Simulation summary

At the r2SCAN meta-GGA level, V2La3N6 (I4/mmm, tetragonal) shows a net magnetization of 0.00 μB per atom.
At the G0W0@r²SCAN (with r²SCAN's spin-orbit coupling added) level, Mg2BaSi2O7 (C2/c, monoclinic) shows a computed direct QP gap (G₀W₀+SOC) of 8.07 eV and a computed difference between the direct and fundamental band gaps (G0W0+SOC) of 0.10 eV.
At the r2SCAN meta-GGA level, ZnCu18Sr17P18 (111) (C2, monoclinic) shows a γ_surf of 0.88 J/m2.
At the DFT (PBEsol) level, ScHf3N4 (Pm-3m) shows a ρ_calc of 11.69 g/cm3, an energy above the lowest-energy combination of other phases of -1 meV/atom and an electronic density of states at the Fermi level N(EF) of 0.26 per eV per atom.